Calculated properties

an O vacancy in a stack of amorphous Al2O3 between W(110) electrodes with 6.2 more O per nm², 7.9 Å from the electrode's outer plane at interface 2, in the amorphous Al2O3, at a site bonded to 3 Al, 8.8×10¹³ per cm²; LAK (remark: one site in one model); charge state at the electrode Fermi level: 2 e
half-Heusler MgNiSb, r2SCAN lattice parameters and atomic positions; HSE06 + Boltzmann transport with a constant mean free path (remark: the same calculation in r2SCAN missed its lab check); ordinary low-field Hall coefficient R$_H$ at 295 K (negative for electrons): 2.12 ×10⁻¹⁰ m³/C
4H-SiC in P63mc, Mg on Si's site next to interstitial H, 4H polytype, charge -1, on the Si site with 4 C at 1.88 to 1.89 Å, atom: C with 1 H at 1.09 Å, 3 Si at 1.87 to 1.88 Å and 1 Mg at 2.55 Å, 1.1 Å from the defect; HSE06 ΔSCF on r2SCAN geometries (remark: such values missed their lab check; it made C-H's shift too negative); carbon 1s core-electron binding energy minus its value at the same site in the defect-free lattice: 0.03 eV; C 1s XPS chemical shift vs. the mean of all carbon sites in the defect-free crystal: 0.06 eV
bare NiSi (010) substrate (Pnma axes, b < a, c), surface Ni atom (bonded to 5 Si, and to 2 C of the adsorbate; 0.2 Å above the adsorbate-free surface's top heavy atom) beside reacted MgCp2 (split into C5H5Mg (on Ni) and C5H5 (on Ni and Si)), adsorbed at an areal density of 0.89/nm²; r2SCAN on r2SCAN+rVV10 geometries (remark: the thin slab distorts; the surface is metastable, as it has a lower form; other products may be lower); atoms-in-molecules (AIM) charge on Ni in the ground state: -0.05 e; Q$_{Bader}$ of Ni (final state, incl. core-hole charge): 0.23 e
dissociative electron attachment to gas-phase SnHI$_2$ yielding SnHI⁻ + I; r2SCAN-D4//ωB97X-D3(BJ) (remark: not checked against measurements); thermodynamic threshold (T = 0 K): -0.14 eV
perovskite SrTiO$_3$ with 1 substitutional Zn_Ti and 1 V_O in 8 formula units, Pm-symmetry configuration, lowest in energy of those found, stress σ = 0; LDA (remark: not checked against measurements); computed E$_g$: 1.29 eV
Si in Fd-3m, cleavage through a sheet of N on Si sites in the (111) plane, 1.95 N per nm² or 1 per 4 primitive cells of the plane, neutral cell, cut between atomic planes 2.36 Å apart; HSE06 on r2SCAN geometries (remark: not checked against measurements; may depend on the slab's thickness; less certain, as the guest may lift the face's reconstruction); change in relaxed cleavage energy per nitrogen atom (energy of segregation from the crystal to the cleaved surface, negative means embrittlement): -1.64 eV; relaxed (W$_{sep}$ − W$_{sep}$,pure)/W$_{sep}$,pure: -16.8 %; relaxed cleavage energy (sum over both faces): 2.55 J/m2
an N dangling bond (backed by three Ga) near the interface of Si3N4 on the polar faces of Al0.25Ga0.75N, 0.9 Å into the Al0.25Ga0.75N from interface 2, the N face, (000-1), of Al0.25Ga0.75N against Si3N4, total charge 0, reaction: N• + H2 → N-H + H; r2SCAN (remark: one path at one site in one model; the released atom ends up bonded, not free; not checked against measurements); apparent activation energy relative to the separated neutral dangling bond and gas-phase H$_2$: 0.80 eV; relative energy of the final state (zero: separated neutral dangling bond and H$_2$ gas molecule): -0.27 eV; reaction energy referenced to isolated reactants, with the products fully separated: 0.07 eV
β-silicon nitride in P6$_3$/m, substitutional Se on the N site, N site surrounded by 3 Si atoms averaging 1.73 Å away, m$_{tot}$(q = +2) = 1 μB, m$_{tot}$(q = +1) = 0 μB, q = +1 not in its ground-state configuration; HISS + one-dimensional multiphonon theory with HSE06 coupling (remark: such values missed their lab check badly, and real capture can be far faster); σ$_p$(T = 300 K) for direct multiphonon capture of a hole at a defect of charge +1: 2.7e-18 cm²
alpha-quartz silica in P3$_2$21, O monovacancy next to substitutional Ge on the Si site, charge +1, spin 1/2, about C1 symmetry, nucleus: Si with 4 O at 1.61 to 1.62 Å, 3.2 Å from the atom with the most spin; r2SCAN on HSE06 geometries (remark: this charge is never the stable one; the isotropic part lacks core polarization); isotropic ²⁹Si hyperfine parameter A$_{iso}$: -25.5 MHz; anisotropic HF interaction constant b for ²⁹Si (defined by A∥ = a + 2b): -2.25 MHz
phosphosilicate glass with one P to eight Si (modelled as Si32P4O74), reaction P-O + H2O → P-OH + H-O of one molecule with one P-O bond, at one 1.54 Å bond picked as typical, with the attacked P bonded to 4 O, and the leaving O to 1 P and 1 Si at an angle of 157° to the bond; transition-state theory on r2SCAN+rVV10 (remark: not checked against measurements; the glass is a bond-switching model; other bonds change too; may be several orders of magnitude too high; the highest of 2 saddles; the H passes by way of another atom; a higher saddle may lie on the way; no tunnelling or back reaction); log10 of the reaction rate per bond in s⁻¹ at 25 °C, in equilibrium with the gas at 1 bar: -16.8
amorphous In-Ga-Zn-O (In:Ga:Zn = 3:1:1), O atom (bonded to 2 In and 2 Zn; 2.69 Å from the defect) at an O vacancy holding one H (charge +1; as H on metal; the missing O was bonded to 2 In and 1 Zn; nearest metals In at 1.8 Å, Zn at 1.9 Å, In at 2.1 Å, In at 3.3 Å and Zn at 3.4 Å); HSE06 on r2SCAN geometries (remark: such values missed their lab check; a learned potential made the glass; includes a lasting rearrangement of the glass); ¹⁷O quadrupole coupling constant (C_Q): -2.41 MHz
the aqueous cleavage of the Si-N bond of Si(NH2)3-NH2 (a cluster model of silicon nitride) by HF, 3 further explicit waters, etchant at 1 mol/L, associative path; LC-ωPBE-D3(BJ)/SMD//B3LYP-D4 (remark: this method missed its lab check; ωB97M-V's Si-N barriers are far below those from measured etch rates); ΔG‡(25 °C, largest rise from reactants or any earlier minimum): 23.4 kJ/mol; log10 of the Eyring rate constant per bond (s⁻¹) at 25 °C and 1 M etchant: 8.7
indium phosphide (InP) in F$\bar{4}$3m, Al replacing In at the coherent twin interface with (111) twin plane, rotational twin, 0 charge state, energy at its bulk site set to zero; PBEsol on rescaled r2SCAN geometries (VASP) (remark: not checked against measurements); site energy E$_{site}$ in hexagonal (ABA) stacking at a distance of 1.3 Å from the central plane of the fault in the anion-face direction: 0.013 eV; relative energy of the site with local cubic stacking 2.1 Å from the fault midplane on the cation-face side: -0.005 eV
elementary step CH$_2$C(C)C(CH)CH$_2$* + * → CH$_2$C(C)C(C)CH$_2$* + H* on Ru(10$\bar{1}$5); harmonic transition-state theory on r2SCAN+rVV10//rev-vdW-DF2 (remark: the same calculation in rev-vdW-DF2 missed its lab check on barriers); log₁₀ of the forward rate constant k$_f$ (s⁻¹) at 200 °C: 10.0; log₁₀ of the forward rate constant k$_f$ (s⁻¹) at 300 °C: 10.6; log₁₀ of the forward rate constant k$_f$ (s⁻¹) at 400 °C: 11.0; log10 of the reverse reaction rate per site in s⁻¹ at unit coverages and 300 °C: 4.8
RuO$_2$* dissociation to RuO* + O* over the Ru/Si-terminated CsCl-type RuSi(110) slab; optB88-vdW//rev-vdW-DF2 (remark: the same calculation in rev-vdW-DF2 missed its lab check; the surface itself rearranges; the barrier may be too low, as DFT didn't follow the whole path; the barrier may be far too high, as the path may not begin at the reactant's lowest pose); intrinsic activation energy of the surface step, from the adsorbed reactant: 1.85 eV
clean α-Al$_2$O$_3$(0001) surface, W atom (bonded to 4 N, and to 2 O of the surface) of intact adsorbed W(NtBu)2(NMe2)2, adsorbed at an areal density of 0.73/nm²; HSE06 ΔSCF on r2SCAN+rVV10 geometries (remark: its lab check passed, but had no case like this; its calibration, in a metal, may not carry over; less sure, as electrons probably drifted into a level that the hole pulls down; less sure for a transition metal in a compound); W 4f7/2 binding energy (referenced to the vacuum level of the adsorbate-free surface, calibrated to one measured line): 40.35 eV
the gas-phase dissociative ionization e⁻ + GaMe2(iPr) → GaMe(iPr) + CH3⁺ + 2 e⁻; PBE0-D3(BJ)//ωB97X-D3(BJ) (remark: not checked against measurements); thermodynamic threshold (T = 0 K): 13.08 eV
electron-induced ion-pair dissociation of gaseous Si(SiH$_3$)$_3$ into SiH$_3$⁺ and Si(SiH$_3$)$_2$⁻; ωB97M-V//ωB97X-D3(BJ) (remark: not checked against measurements); thermodynamic threshold (T = 0 K): 8.56 eV
α-arsenic triselenide, substitutional F on the Se site, 4e position, CN = 2 (As), average neighbour distance 2.41 Å; r2SCAN+rVV10 with HSE06 band edges (remark: this method missed its lab check); E(+/0) - E$_{VBM}$: 0.89 eV; E$_{CBM}$ - E(+/0): 1.11 eV; E(0/-) - E$_{VBM}$: 1.13 eV; E$_{CBM}$ - E(0/-): 0.87 eV
dissociative electron attachment to gas-phase SiFClI yielding SiFCl⁻ + I; r2SCAN-D4//ωB97X-D3(BJ) (remark: not checked against measurements); thermodynamic threshold (T = 0 K): 0.68 eV
gas-phase dissociative ionization e⁻ + Ta(NtBu)(NMe2)2 → Ta(NMe2)2 + NtBu⁺ (rearranged) + 2 e⁻; ωB97M-V//ωB97X-D3(BJ) (remark: not checked against measurements); thermodynamic threshold (T = 0 K): 11.82 eV
amorphous HfO$_2$ surface with an OH density of 6.7 nm⁻², reaction C2H5O* + H* → EtOH at a full inhibitor layer of ethanol (bound by EtOH + OH* → C2H5O* + H2O; 5.9 per nm²), simulation cell cross-section 1.19 nm²; transition-state theory on r2SCAN+rVV10 (remark: this method missed its lab check on layers' densities and losses; one patch of a glass that a learned potential made; the loss may only thin the layer); log10 of the net rate per site in s⁻¹ at 150 °C, ignoring competing reactions: 5.6; log10 of the net rate per site in s⁻¹ at 250 °C, ignoring competing reactions: 8.0; log10 of the net rate per site in s⁻¹ at 350 °C, ignoring competing reactions: 9.4; log10 of the net rate per site in s⁻¹ at 450 °C, ignoring competing reactions: 10.2
B(OH)F-OSi(OH)$_3$ + HF reaction in water (B–O cleavage, borosilicate glass cluster model), 3 additional explicit H₂O, etchant at 1 mol L⁻¹, alternative pathway (associative) rather than the lowest found; ωB97M-V/C-PCM//B3LYP-D4 (remark: this method missed its lab check); ΔG‡(25 °C, largest rise from reactants or any earlier minimum): 47.5 kJ/mol
vacancy-compensated Sr-doped Pca2₁ HfO$_2$, Sr on 3.12% of cation sites and vacancies on 1.56% of O sites, (111) layer under equibiaxial strain of 0%, one Hf$_{31}$SrO$_{63}$ special quasi-random cell, domain-wall-free switching with interchange of spacer and polar sublayers; PBEsol (remark: the same calculation in r2SCAN+rVV10 missed its lab check; another path to the same state is lower; real films switch at far lower fields); forward intrinsic coercive field (maximum-slope estimate from the switching path): 14.6 MV/cm; backward intrinsic coercive field (maximum-slope estimate from the switching path): 12.4 MV/cm
P42/mnm SnO$_2$ containing 8.6×10²⁰ Hf atoms/cm³ in place of 3.12% of the Sn atoms, neutral dopants in a periodic supercell, undoped r2SCAN lattice parameters, without SOC; TASK on r2SCAN geometries (remark: not checked against measurements); Ω$_{cell}$ × rms electron–dopant matrix element M$_{kk}$′ for k and k′ 0.66 Å⁻¹ apart at 1.28 eV from the band edge: 69 eV Å³
gas-phase reaction SbMe2(NMe2) → SbMe2 + NMe2; a collision-limit estimate on PBE0-D3(BJ) (remark: not checked against measurements); log10 of an upper bound on the high-pressure rate constant in s⁻¹ at 200 °C: -3.8; log10 of an upper bound on the high-pressure rate constant in s⁻¹ at 300 °C: 0.1; log10 of an upper bound on the high-pressure rate constant in s⁻¹ at 400 °C: 2.9
Si-for-In substitution in a freestanding monolayer of InSe; HSE06 (remark: a carrier spreads over the cell; such sites, shapes and spins missed their lab check); total spin moment, charge state 0: 1 Bohr magnetons; separation between the Si atom and its closest neighbour, Se, for q = 0: 2.33 angstrom; Q$_B$(Si) at q = 0: 1.39 e
Cl⁻ production by DEA to gas-phase FeCl$_3$ with FeCl$_2$ as the neutral fragment; PBE0-D3(BJ)//ωB97X-D3(BJ) (remark: not checked against measurements); thermodynamic threshold (T = 0 K): -1.13 eV
amorphous InGaZnO$_4$ surface with an OH density of 6.9 nm⁻², HfCl4 adsorbed on a full inhibitor layer of (dimethylamino)trimethylsilane (bound by SiMe3(NMe2) + H* → SiC3H9* + C2H7N; 3.4 per nm²), less one molecule per cell,, 1.16 nm² surface unit cell, gas-phase pressure of 10 Pa; transition-state theory on HSE06-D3(BJ)//r2SCAN+rVV10 (remark: not checked against measurements; it binds more strongly between the inhibitors; one patch of a glass that a learned potential made; the slab has a lower form; with estimated vibrations); lg θ$_{eq}$ for molecular adsorption at 250 °C, with no reactions considered: -7.2
amorphous In-Ga-Zn-O (In:Ga:Zn = 1:3:2), O atom (bonded to 1 In, 1 Ga and 3 Zn; 3.83 Å from the defect) at interstitial H (charge -1; as a hydroxyl; nearest metals Zn at 2.6 Å, Ga at 2.6 Å, Ga at 2.7 Å, In at 3.3 Å and In at 3.3 Å); LAK on r2SCAN geometries (remark: such values missed their lab check; a learned potential made the glass; metals trap two of the electrons, and in HSE06 such forms are almost never as stable as charge +1); ¹⁷O quadrupole coupling constant (C_Q): 1.88 MHz
Si0.5Ge0.5(100)-(2×1), with one H on each dimer atom, O atom (in C4H12HfO4; bonded to C and Hf; O-C 1.40 Å, O-Hf 1.92 Å; one of 2 alike) of reacted Hf(OMe)4 (inserted into a surface Ge-Si bond), coverage 0.82 per nm²; r2SCAN ΔSCF on r2SCAN+rVV10 geometries (remark: its lab check passed, but had no case like this; one random arrangement of the alloy; other products may be lower); O 1s binding energy (referenced to the vacuum level of the adsorbate-free surface, calibrated to one measured line): 536.48 eV